adsorbate-free Ge(100) with buckled Ge-Ge dimers in a p(2×2) arrangement, Cl atom (bonded to Ge of the surface) of the adsorbed product of the step ZrCl4 → ZrCl3* + Cl*, coverage 0.78 per nm² by r2SCAN+rVV10 (remark: the product may have lower forms) => bond length Cl-Ge (to the surface) 2.19 Å, height above the adsorbate-free surface's top heavy atom 1.5 Å